O-for-N substitution in a monoclinic HfO$_{2}$(010) stack with TiN(001) electrodes on both sides (within the electrode, d = 4.2 Å from interface 2, site with 6 Ti bonds, 9.4×10¹³ cm^-2) was studied in DFT (PBEsol) (remark: one site in one model), where its Bader charge of the O atom equals -1.40 e.

The point defect Zn$_\text{Zr}$ in HfZrO$_{4}$ in P$\bar{1}$ (chemically ordered alloy) was studied in DFT (r2SCAN), where its Bader charge on Zn for defect charge state q = 0 equals 1.41 e and its Bader charge on Zn for defect charge state q = -2 equals 1.40 e.

gaseous MoCpMe2⁻ (triplet, anion of: (cyclopentadienyl)dimethylmolybdenum) was studied in ωB97M-V//ωB97X-D3(BJ) (remark: a ground state's spin is unsure), where its change in electronic energy from triplet to quintet equals 0.14 eV.

the reaction MoH(EtCp)2* → MoH(EtCp)* + (EtCp)* on Mo(110) was studied in harmonic transition-state theory on rev-vdW-DF2 (remark: this method missed its lab check on barriers), where its base-10 logarithm of the forward reaction rate constant in s⁻¹ at 200 °C equals 9.6, its base-10 logarithm of the forward reaction rate constant in s⁻¹ at 300 °C equals 10.2, its base-10 logarithm of the forward reaction rate constant in s⁻¹ at 400 °C equals 10.7 and its log10(k$_{rev}$/s⁻¹) at 300 °C, per site at unit coverages equals 7.3.

Within r2SCAN+rVV10, HI adsorbed on Si0.5Ge0.5(100)-(2×1), with one H on each dimer atom (coverage 0.82 per nm², intact) (remark: not checked against measurements; one random arrangement of the alloy) is found to have an E$_{slab}$+ads − E$_{slab}$ − E$_{ads}$,free of -0.19 eV.

The point defect Al$_\text{C}$ in diamond (C) (charge 0, spin 1/2, about C3v symmetry, nucleus: C with 4 C at 1.50 to 1.56 Å, 1.5 Å from the atom with the most spin, mean of 3 alike) was studied in r2SCAN on HSE06 geometries, where its integrated spin magnetization in the atom's Voronoi volume equals 0.012 electrons.

Within HSE06 on r2SCAN geometries, an extra Ru atom in amorphous Ta3N5 (mean over cells' lowest sites) (remark: not checked against measurements; a learned potential made the glass; charge or spin leaves the guest in some cells) is found to have a transition level ε(+2/+1) measured from the VBM of 1.82 eV and a transition level ε(+1/0) measured from the VBM of 1.94 eV.

Within ωB97X-D3(BJ), gaseous Ru(OH)3 (name: trihydroxoruthenium) is found to have a center-to-ligand Ru-O separation of 1.841 angstrom and an oxygen–ruthenium–oxygen angle of 120 deg.

nitrogen incorporated in place of oxygen in an amorphous oxide of In, Ga and Zn in the atomic ratio 2:1:1 (O site, original bond lengths 1.87 Å (Ga), 2.05 Å (In), 2.14 Å (In)) was studied in DFT (r2SCAN) (remark: a learned potential made the glass; not checked against measurements, and a related check on crystals missed; a single hole may be bound too weakly; one site in one model; the holes would rather be in the valence band), where its effective two-electron correlation energy (U_eff) equals 1.07 eV.

HBr on an isolated monolayer of WSe$_{2}$ (molecular adsorbate, areal density 0.66 nm⁻²) was studied in r2SCAN+rVV10, where its surface distortion energy equals 0.00 eV, its molecular deformation energy on adsorption equals 0.00 eV, its interaction energy (E$_{int}$) of the distorted fragments, adsorbate and surface equals -0.18 eV, its nonlocal dispersion contribution to the adsorption energy equals -0.11 eV, its ΔZPE of adsorption equals 0.02 eV and its ω$_{max}$ of the adsorbate (harmonic) equals 2468 1/cm.

The reaction Mo(cht)(CO)3 → C10H7MoO3* + H* (by C-H scission, on the surface's metal atoms; Mo(cht)(CO)3 = tricarbonyl(cycloheptatriene)molybdenum) at a full inhibitor layer of acetic acid (bound by AcOH → C2H3O2* + ½ H2; 5.6 per nm²) on clean TiN(100) (at a gas pressure of 10 Pa, in a 1.78 nm² simulation cell) was studied in transition-state theory on r2SCAN+rVV10 (remark: not checked against measurements; from a constrained structure, not a true saddle; with estimated vibrations), where its Arrhenius activation energy for reaction from the adsorbed state (250 °C) equals 3.94 eV, its log₁₀ of the Arrhenius prefactor for the surface reaction starting from the adsorbed state, in s⁻¹, at 250 °C equals 10.8, its log10 of the first-order rate constant for reaction of the adsorbed species, in s⁻¹, at 250 °C equals -27.1 and its log10 of the reaction probability per surface collision at 250 °C equals -40.0.

Within RPBE//r2SCAN+rVV10, the reaction GeH4 → GeH3* + H* (dissociative adsorption) on clean rhodium (111) surface (A = 0.99 nm² per surface cell) (remark: not checked against measurements; its electronic state is in doubt; other bonds change too; r2SCAN+rVV10's magnetism here may be an artefact) is found to have an energy of the product relative to the separated reactants of -2.59 eV.

Within CCSD(T)//ωB97X-D3(BJ), the gas-phase electron-impact dissociative ionization W(NH$_{3}$) + e⁻ → NH$_{3}$⁺ + W + 2e⁻ (remark: not checked against measurements; a ground state's spin is unsure) is found to have a reaction threshold energy from thermochemistry at 0 K of 11.19 eV.

the 8-formula-unit SrTiO$_{3}$ perovskite supercell with 2 Sn substituted for Ti (a single unstressed quasi-random cell) was studied in r2SCAN+rVV10 (remark: not checked against measurements), where its total energy relative to the perovskite end members (0.75 SrTiO$_{3}$ + 0.25 SrSnO$_{3}$) equals 28.7 meV per formula unit.

BHOH(ads) → BOH(ads) + H(ads) on the Ru(0001) surface was studied in rev-vdW-DF2 (remark: not checked against measurements; a bond is so stretched that an adsorbate may be little more than its pieces), where its reaction energy with each species adsorbed separately equals -0.18 eV.

Within DFT (r2SCAN), polar Pca2₁ HfO$_{2}$ containing Sm on 6.25% of cation sites together with compensating O-site vacancies on 1.56% of O sites (zero external stress, single Hf$_{30}$Sm$_{2}$O$_{63}$ SQS cell, concerted ferroelectric switching by O migration across the cation layers via Pbcm) (remark: the same calculation in r2SCAN+rVV10 missed its lab check; real films switch at far lower fields) is found to have an intrinsic coercive field from max. dE/dP along the path, forward switching of 19.1 MV/cm and an E$_{c}$,int from the path's maximum slope, backward direction of 18.9 MV/cm.